DFT results

Within PBEsol ΔSCF on r²SCAN+rVV10 geometries, a C atom (bonded to H and 2 N) of intact adsorbed imidazole on hydroxylated monoclinic HfO2(-111), with 2.3 terminal OH and 2.3 bridging OH per nm² (coverage 0.76 per nm²) (remark: not checked against measurements) is found to have a core-level C 1s binding-energy shift (relative to C bonded to H and 2 N in gaseous imidazole) of 0.24 eV.